Calculated properties

compound & space group & system & functional & remark & result \\
\hline
the reaction RhCl3* → RhCl2* + Cl* on Rh(111) precovered with 7.0 CH3 per nm² & - & 1.01 nm² cell & harmonic transition-state theory on rev-vdW-DF2 & this method missed its lab check on clean surfaces' barriers; the saddle has no imaginary mode on a rigid slab; may be too fast, as any rise to the separated fragments isn't counted & decadic logarithm of the forward rate coefficient in s⁻¹ at 200 °C 5.5; decadic logarithm of the forward rate coefficient in s⁻¹ at 300 °C 6.7; decadic logarithm of the forward rate coefficient in s⁻¹ at 400 °C 7.5; decadic logarithm of the reactive sticking coefficient at 300 °C in the absence of blocking by the layer 0.0 \\
α-cristobalite SiO$_{2}$(101) slab bearing 4.9 single silanols (≡Si-OH) per square nanometer of surface & - & band of the O-H stretch of OH bonded to Hf and Si (one mode per cell) at the reacting site after the step Hf-O-H* + SiMe3(NMe2) → Hf-O-SiMe3* + HNMe2 (earlier: HfCl4 binds at O-H and loses Cl as HCl, then H2O replaces the grafted group's Cl with OH, releasing HCl (three times)), 1.6 nm² cell & PBEsol & not checked against measurements; another conformer than in r2SCAN+rVV10; a dipole slope is far from the other methods'; the product may have lower forms; rough, from few k-points & total in-plane IR intensity per cell (both components added) 170 km/mol \\
non-crystalline In$_{2}$O$_{3}$ & - & O atom (bonded to 4 In; 3.97 Å from the defect) at interstitial H (charge -1; as a hydroxyl; nearest metals In at 2.4 Å, In at 2.6 Å, In at 2.6 Å, In at 2.9 Å and In at 2.9 Å) & LAK on r2SCAN geometries & such values missed their lab check; a learned potential made the glass; it may ionize in a larger cell; metals trap two of the electrons, and in HSE06 such forms are almost never as stable as charge +1; includes a lasting rearrangement of the glass; the sign means little, as η is near 1 & NQCC C_Q for ¹⁷O -1.54 MHz \\
amorphous InGaZnO_x (In/Ga/Zn molar ratio 3/2/1) & - & Ga atom (with a share of the trapped electrons; neighbours O at 1.89, 1.91 and 1.91 Å; nearest metal In at 2.68 Å; 1.81 Å from the defect) at an O vacancy holding one H (charge -1; as H on metal; the missing O was bonded to 1 In, 2 Ga and 1 Zn; nearest metals Ga at 1.8 Å, In at 1.9 Å, Ga at 2.3 Å, Zn at 2.3 Å and Ga at 3.5 Å) & r2SCAN ΔSCF & not checked against measurements; a learned potential made the glass; metals trap two of the electrons, and in HSE06 such forms are almost never as stable as charge +1; without the cell's charged background, about 0.2 eV higher per unit of positive charge & ΔE$_{B}$(Ga 2p) with respect to the pristine-film Ga average -0.28 eV \\
Zn at the Σ11(332)[1$\bar{1}$0] STGB in bcc Mo & - & substituting for Mo, 4.3 solute atoms per nm² & r2SCAN + Landauer transport & this method missed its lab check on pure metals' clean boundaries; may not be converged & RA_doped − RA_clean -0.067 fΩ m²; specific resistance 0.847 fΩ m²; ⟨R⟩, average electron reflection probability 50.5 %; Landauer G/A 0.5961 ×10¹⁵ S/m² \\
aminated m-HfO$_{2}$(001) with 3.8 bridging NH$_{2}$/nm² and 3.8 bridging OH/nm² & - & intact adsorbed H2O, coverage 0.95 per nm² & r2SCAN on r2SCAN+rVV10 geometries & the surface is metastable, as it has a lower form; at best metastable, as a reacted form is lower & vacuum level with the adsorbate relative to that of the adsorbate-free surface -0.41 eV \\
bare Ir(111) & - & C atom (in C7H9Ru; bonded to 3 C and Ru) of the adsorbed product of the step Ru(EtCp)2 → Ru(EtCp)* + EtCp*, coverage 0.98 per nm² & r2SCAN ΔSCF on r2SCAN+rVV10 geometries & not checked against measurements; the product may have lower forms & core-level C 1s binding-energy shift (relative to C bonded to 3 C and Ru in gaseous Ru(EtCp)2, after adding the adsorbate-free surface's work function) 0.07 eV; initial-state part of the C 1s shift (relative to C bonded to 3 C and Ru in gaseous Ru(EtCp)2, after adding the adsorbate-free surface's work function) 2.19 eV; final-state (screening) part of the C 1s shift (relative to C bonded to 3 C and Ru in gaseous Ru(EtCp)2, after adding the adsorbate-free surface's work function) -2.12 eV \\
hexagonal La$_{2}$O$_{3}$ & - & $\mathrm{Cu_{La}}$ center, charge -1, spin 1/2, about Cs symmetry, nucleus: La with 7 O at 2.35 to 2.77 Å, 3.31 Å from the atom with the most spin, mean of 2 alike & r2SCAN on HSE06 geometries & - & net spin within the atom's Voronoi cell -0.001 electrons \\
β-Si3N4 & P63/m & Si on N's site next to Si on N's site, in its lowest form at each charge & r²SCAN & not checked against measurements & lowest principal value of the force dipole tensor at defect charge q = 0 (positive when it dilates the crystal) 23.6 eV; P$_{2}$ (q = 0), elastic dipole tensor eigenvalue with P$_{1}$ ≤ P$_{2}$ ≤ P$_{3}$ (positive for expansion) 63.6 eV; largest principal value of the elastic dipole tensor in charge state 0 (positive for lattice expansion) 63.6 eV \\
gas-phase abstraction by NH$_{2}$ from Ir(EtCp)(CO)2, giving Ir(cyclo[C(CH$_{2}$CH$_{2}$)CHCHCHCH])(CO)$_{2}$ and NH$_{3}$ & - & - & PBE0-D3(BJ)//ωB97X-D3(BJ) & the same calculation in ωB97M-V missed its lab check on activation energies & 298 K activation enthalpy for the doublet channel measured from the separated-reactant asymptote 12.7 kJ/mol \\
Mn_2 cluster on Ru(0001) fully covered with H occupying the fcc hollow sites & - & unreacted with the surface & PBEsol & the same calculation in r2SCAN+rVV10 missed its lab check; rests on an intact structure that is metastable against reacting with the surface & total energy difference, heaped or upright configuration minus flat-lying configuration 1.89 eV \\
2H-WS$_{2}$ & P6$_{3}$/mmc & $\mathrm{Ta_{W}}$–$\mathrm{H_{i}}$ complex, 2H polytype, at the measured lattice, charge 0, atom: S with 2 W at 2.41 Å and 1 Ta at 2.42 Å, 2.4 Å from the defect & r2SCAN ΔSCF & such values missed their lab check, which had only other elements & S 2p core-level binding energy shift from the defect-free crystal -0.25 eV; initial-state term of ΔE$_{B}$(S 2p) (defective minus perfect crystal) -0.28 eV; final-state relaxation contribution to the S 2p BE shift from the perfect-lattice value 0.03 eV \\